Computed values

One Xe atom in amorphous SiBCN with 8% H (modelled as Si28B24N54C8H10) (at one cell's bottleneck, in a ring of 5 Si, 2 B, 2 C and 5 N atoms, centred 1.78 Å from the nearest atom of the undisturbed glass, closest contact Xe to B 2.46 Å, at the transition state) was studied in r2SCAN+rVV10 (remark: the glass is a bond-switching model), where its QTAIM charge of Xe equals 0.09 e, its largest single-atom displacement of the glass network equals 1.09 Å and its ΔE_strain of the amorphous host equals 1.21 eV.

Within r2SCAN+rVV10, one Xe atom in non-crystalline GeS2 (energetically preferred site in one glass model, centered 3.34 Å from the nearest atom of the unperturbed network, closest approach Xe–S at 3.51 Å, guest at rest) (remark: a learned potential made the glass) is found to have a QTAIM charge of Xe of 0.03 e, a largest single-atom displacement of the glass network of 0.24 Å and a ΔE_strain of the amorphous host of 0.07 eV.